First-principles data

LAK predicts that elemental ruthenium [Fm-3m] has a near-Fermi-level density of states (DOS, window half-width ≈ 0.4 eV) of 1.079 states/eV per atom.

DFT-PBEsol predicts that PtSTe [Cm] (-1.5% uniaxial strain along [010]) has a near-Fermi-level density of states (DOS, window half-width ≈ 0.4 eV) of 0.296 states/eV per atom, an E_strained − E_unstrained of 1.656 meV atom⁻¹ and a σ_uniaxial (tensile > 0) of -1.654 GPa.